compound; method; remark; result
amorphous Sb50As20S21Te9; r2SCAN with HSE06's shift; "a learned potential made the glass; this method failed a lab check: Tauc gap, between like materials"; theoretical Tauc gap 0.520 eV
amorphous Si50Se50; r2SCAN with HSE06's shift; a learned potential made the glass; n at 1550 nm 2.543
non-crystalline HfOxNy (N/(N+O) = 0.05); r2SCAN+rVV10; a learned potential made the glass; "mass per unit volume 9.719 g/cm³; Young's modulus of elasticity 156 GPa; average cation CN 6.50; average nearest-neighbor bond length 2.114 angstrom; formation energy E_f -3.62 eV/atom"
a-B₁₅Co₇₀Fe₁₅; r2SCAN; a learned potential made the glass; "mass per unit volume 8.282 g/cm³; average CN 12.2; average nearest-neighbor bond length 2.443 angstrom; formation energy E_f 0.0538 eV/atom"
amorphous P11Se58Te24S7; r2SCAN+rVV10; a learned potential made the glass; "mass per unit volume 4.363 g/cm³; Young's modulus of elasticity 14.1 GPa; average CN 2.18; average nearest-neighbor bond length 2.426 angstrom; formation energy E_f 0.0525 eV/atom"
a-Ni₄₂P₈W₅₀; r2SCAN; a learned potential made the glass; "mass per unit volume 14.73 g/cm³; average CN 12.2; average nearest-neighbor bond length 2.667 angstrom; formation energy E_f 0.113 eV/atom"
amorphous Mg57Al35Ta8 oxide; r2SCAN; a learned potential made the glass; theoretical band gap (tail states included) 3.66 eV
non-crystalline Ge₂₈S₂₀Te₅₂; r2SCAN with HSE06's shift; "a learned potential made the glass; this method failed a lab check: Tauc gap, between like materials"; theoretical Tauc gap 0.653 eV